DD-PBE0 gives low-density amorphous InGaZnO4 (mass density 5.24 g/cm³) containing an H_i defect (remark: a learned potential made the glass; not checked against measurements) a site-to-site standard deviation of the minimum single-hop proton migration barrier to another O, q = +1 of 0.31 eV.
DD-PBE0 predicts that H at an interstitial site in amorphous In-Zn oxide (In:Zn = 1:2 at. ratio) (remark: a learned potential made the glass; not checked against measurements; in r2SCAN it would probably ionise first at some sites; a larger cell would probably lower r2SCAN's barrier at some sites) has a spread (1σ) over sites in the smallest single-hop diffusion barrier of H among the cations, charge state -1 of 0.36 eV.
HISS gives amorphous indium gallium zinc oxide (In:Ga:Zn = 4:1:1 in atomic ratio) with interstitial hydrogen (remark: a learned potential made the glass; not checked against measurements) a site-to-site standard deviation of the minimum single-hop proton migration barrier to another O, q = +1 of 0.26 eV.
DD-PBE0 gives oxygen vacancy in amorphous In–Ga–O (In:Ga = 1:1) (remark: a learned potential made the glass; not checked against measurements) a σ_sites of the minimum single-hop vacancy hopping barrier, q = +2 of 0.33 eV.
HSE gives amorphous indium gallium zinc oxide (In:Ga:Zn = 1:3:2 in atomic ratio) with interstitial hydrogen (remark: a learned potential made the glass; not checked against measurements; in r2SCAN it would probably ionise first at some sites) a spread (1σ) over sites in the smallest single-hop diffusion barrier of H among the cations, charge state -1 of 0.34 eV.
DD-PBE0 predicts that a doubly H-occupied O vacancy in amorphous indium gallium zinc oxide (In:Ga:Zn = 10:1:1) (remark: a learned potential made the glass; not checked against measurements; in r2SCAN it would probably ionise first at some sites) has a spread (1σ) over sites in the smallest single-hop diffusion barrier of H among the cations, charge state 0 of 0.30 eV.
HSE06 (relaxed in HSE06) predicts that the V_O+H complex in a-GaZnO with Ga:Zn = 2:1 (remark: a learned potential made the glass; not checked against measurements) has a standard deviation over sites of the lowest single-hop barrier, charge +1, from H on metal to a hydroxyl of 0.32 eV and a spread (1σ) over sites in the smallest single-hop diffusion barrier of H among the cations, charge state +1 of 0.65 eV.
HSE06 (relaxed in HSE06) predicts that V_O defect in amorphous In-Ga-Zn oxide, In/Ga/Zn = 1/2/1 (remark: a learned potential made the glass; not checked against measurements) has a σ_sites of the minimum single-hop vacancy hopping barrier, q = +2 of 0.38 eV.
DD-PBE0 gives an O vacancy holding one H in amorphous In-Zn oxide (In:Zn = 5:1) (remark: a learned potential made the glass; not checked against measurements; only 10 of 21 sites gave a value; in r2SCAN it would probably ionise first at most sites) a spread (1σ) over sites in the smallest single-hop diffusion barrier of H among the cations, charge state +1 of 0.61 eV.
HSE06 (relaxed in HSE06) gives H at an interstitial site in amorphous In-Ga oxide (In:Ga = 2:1 at. ratio) (remark: a learned potential made the glass; not checked against measurements; only 12 of 32 sites gave a value; in r2SCAN it would probably ionise first at some sites; a larger cell would probably lower r2SCAN's barrier at most sites) a standard deviation over sites of the lowest single-hop barrier, charge -1, from H on metal to a hydroxyl of 0.54 eV.
HSE gives an O vacancy holding two H in amorphous Ga-Zn oxide (Ga:Zn = 5:1) (remark: a learned potential made the glass; not checked against measurements) a spread (1σ) over sites in the smallest single-hop diffusion barrier of H among the cations, charge state 0 of 0.28 eV, a σ over sites of the lowest single-hop ΔE‡ for 2 M–H → M–H + OH at q = 0 of 0.28 eV and a scatter across sites (one standard deviation) of the lowest single-hop barrier to association of two cation-bound H atoms into H2 in charge state 0 of 0.29 eV.
r²SCAN predicts that an O vacancy holding two H in amorphous In-Ga-Zn oxide (In:Ga:Zn = 1:1:2) (remark: a learned potential made the glass; not checked against measurements; in r2SCAN it would probably ionise first at some sites) has a spread (1σ) over sites in the smallest single-hop diffusion barrier of H among the cations, charge state 0 of 0.41 eV, a scatter across sites (one standard deviation) of the lowest single-hop barrier to association of two cation-bound H atoms into H2 in charge state 0 of 0.32 eV and a σ over sites of the lowest single-hop ΔE‡ for 2 M–H → M–H + OH at q = 0 of 0.42 eV.
HISS predicts that H at an interstitial site in amorphous In-Zn oxide (In:Zn = 1:5 at. ratio) (remark: a learned potential made the glass; not checked against measurements; in r2SCAN it would probably ionise first at some sites; a larger cell would probably lower r2SCAN's barrier at some sites) has a spread (1σ) over sites in the smallest single-hop diffusion barrier of H among the cations, charge state -1 of 0.42 eV.
DD-PBE0 predicts that an O vacancy in amorphous Ga2O3 (remark: a learned potential made the glass; not checked against measurements; in r2SCAN it would probably ionise first at most sites; a larger cell would probably lower r2SCAN's barrier at most sites) has a σ_sites of the minimum single-hop vacancy hopping barrier, q = 0 of 0.68 eV.
HISS gives V_O defect in amorphous In-Ga-Zn oxide, In/Ga/Zn = 4/2/3 (remark: a learned potential made the glass; not checked against measurements) a σ_sites of the minimum single-hop vacancy hopping barrier, q = +2 of 0.35 eV.